Cs2NaYCl6 (space group Fm-3m), S substituting for Cl, 1 in 24 by HISS → total magnetic moment per cell 1 μ_B, largest on-site spin moment 0.777 μ_B
YMnFeSi2 (space group I-4m2) by PET-OMat-S (machine-learned potential) → incompressibility 126 GPa